Calculated properties

According to DFT-PBEsol, LaRuSi3 (I4mm) has a DOS within ~0.2 eV of EF of 0.363 states/eV per atom, a polarization-averaged intraband plasma energy of 4.212 eV, a basal-plane Drude plasma energy ħω_p of 3.812 eV, a c-axis Drude plasma frequency of 4.916 eV, a mean ρ0 × λ over crystal directions of 16.69 10⁻¹⁶ Ω m² and a bulk resistivity × MFP, basal plane of 20.25 10⁻¹⁶ Ω m². According to WC, alpha-diplatinum silicide ([100]–[001] shear strain: +2.25%) has a DOS within ~0.2 eV of EF of 0.249 states/eV per atom and an average vF of 10.48 10⁵ m/s. According to DFT-PBE, WB (tungsten monoboride) (P-6m2) has a DOS within ~0.2 eV of EF of 0.848 states/eV per atom and an average vF of 4.262 10⁵ m/s. At the DFT-PBEsol level, CsCl-type PdCu (+2.4% (001) biaxial strain, out-of-plane dimension fixed) (remark: doubtful) shows a DOS within ~0.2 eV of EF of 0.725 states/eV per atom. At the DFT-r2SCAN level, purple plague (gold dialuminide) (Fm-3m) shows a DOS within ~0.2 eV of EF of 0.292 states/eV per atom and an average vF of 11.31 10⁵ m/s. At the DFT-r2SCAN level, fluorite-type copper dialuminide shows a DOS within ~0.2 eV of EF of 0.268 states/eV per atom, an average vF of 11.77 10⁵ m/s, a polarization-averaged intraband plasma energy of 8.146 eV and a mean ρ0 × λ over crystal directions of 9.230 10⁻¹⁶ Ω m². According to DFT-PBEsol, LaAlGe (I41md) (+3.6% biaxial strain in the (001) plane, other dimensions held) has a DOS within ~0.2 eV of EF of 0.288 states/eV per atom, a polarization-averaged intraband plasma energy of 1.730 eV, a basal-plane Drude plasma energy ħω_p of 1.817 eV, a c-axis Drude plasma frequency of 1.542 eV, a mean ρ0 × λ over crystal directions of 72.97 10⁻¹⁶ Ω m² and a bulk resistivity × MFP, basal plane of 65.87 10⁻¹⁶ Ω m². According to DFT-PBEsol, D022 TaGa3 has a DOS within ~0.2 eV of EF of 0.194 states/eV per atom, a polycrystalline shear modulus in the Voigt-Reuss-Hill approximation of 87.07 GPa, an E_VRH of 216.7 GPa, a single-crystal elastic constant C11 of 247.6 GPa, a single-crystal elastic constant C12 of 113.9 GPa and a single-crystal elastic constant C13 of 71.72 GPa. At the PW91 level, beta-lithium aluminide (Fd-3m) (+1.5% [111] uniaxial strain) shows a DOS within ~0.2 eV of EF of 0.173 states/eV per atom, an average vF of 5.556 10⁵ m/s, a polarization-averaged intraband plasma energy of 2.891 eV, a c-axis Drude plasma frequency of 3.292 eV, a mean ρ0 × λ over crystal directions of 35.09 10⁻¹⁶ Ω m² and a bulk resistivity × MFP, basal plane of 41.07 10⁻¹⁶ Ω m². At the DFT-PBEsol level, IrSn2 (Fm-3m) shows a DOS within ~0.2 eV of EF of 0.437 states/eV per atom, a polycrystalline shear modulus in the Voigt-Reuss-Hill approximation of 37.36 GPa, an E_VRH of 102.2 GPa, a single-crystal elastic constant C11 of 183.8 GPa, a single-crystal elastic constant C12 of 101.3 GPa and a single-crystal elastic constant C44 of 34.97 GPa. According to WC, TiZn3 (Fm-3m) has a DOS within ~0.2 eV of EF of 0.469 states/eV per atom and an average vF of 3.563 10⁵ m/s. According to DFT-PBEsol, AgCuSi (P6_3/mmc) has a DOS within ~0.2 eV of EF of 0.312 states/eV per atom, a single-crystal elastic constant C11 of 190.4 GPa, a single-crystal elastic constant C12 of 120.4 GPa, a single-crystal elastic constant C13 of 100.5 GPa, a single-crystal elastic constant C33 of 135.3 GPa and a single-crystal elastic constant C44 of -3.91 GPa.